Calculated properties

Crystal	Case	Method	Remark	Result
bixbyite indium oxide	vanadium on the In site, In site surrounded by 6 O atoms averaging 2.19 Å away, m_tot(q = +1) = 1 μB, m_tot(q = 0) = 2 μB	HISS	the host also self-traps holes; such values missed their lab check	photon energy of vertical emission on hole capture at charge 0, if radiative 1.18 eV
4H-silicon carbide	B_i, net spin moment: 0 μB for charge +1, 1 μB for charge 0, metastable defect configuration for charge +1	HISS	one charge is never the lowest (negative U); such values missed their lab check	vertical optical emission energy, conduction band to defect, charge +1 before capture 0.93 eV; vertical photoionization energy for electron emission from charge state 0 1.96 eV; photon energy of vertical emission on hole capture at charge 0, if radiative 1.73 eV; vertical valence-band-to-defect transition energy, initial charge +1 2.75 eV
zinc-blende Si0.5Ge0.5	Mn_Si, ordered-alloy cell, N↑ − N↓ equivalent to 4 μB with defect charge -1 and 5 μB with defect charge -2	HSE06	such energies were too low in their lab check	vertical optical emission energy, conduction band to defect, charge -1 before capture 0.32 eV; vertical photoionization energy for electron emission from charge state -2 0.50 eV; photon energy of vertical emission on hole capture at charge -2, if radiative 0.59 eV; vertical valence-band-to-defect transition energy, initial charge -1 0.77 eV
monoclinic HfO2	Tc at the Hf position, net spin 3 μB at charge 0 and 2 μB at charge -1	DD-r2SCAN	such values missed their lab check	vertical optical emission energy, conduction band to defect, charge 0 before capture 1.28 eV; vertical photoionization energy for electron emission from charge state -1 3.06 eV